* AuZn contact on Si (110): r2SCAN with HSE06 band edges (remark: this method failed its lab check) n-type Schottky barrier height 0.66 eV, p-type Schottky barrier height 0.46 eV
* tetragonal Mo5Si3 (110) on top of tetragonal CdSnAs2 (110): r2SCAN+rVV10 with HSE06 band edges (remark: this method failed a lab check: a barrier's change between two metals on one substrate) n-type Schottky barrier height -0.50 eV, p-type Schottky barrier height 0.70 eV
* Cu (001) coating on anatase-structured TiO2 (101): r2SCAN+rVV10 with HSE06 band edges n-type Schottky barrier height 0.15 eV
* YCu5 on 4H-SiC(000-1): r2SCAN with HSE06 band edges (remark: this method failed its lab check) n-type Schottky barrier height 1.81 eV, p-type Schottky barrier height 1.32 eV